Simulation summary

O9 Pb1 W3 (P6/mmm, No. 191), ion: Pb, by: vacancy, directions: 1 | a learned potential (on structures that it relaxed and DFT didn't) | Pb vacancy migration barrier from a machine-learned potential: 0.29 eV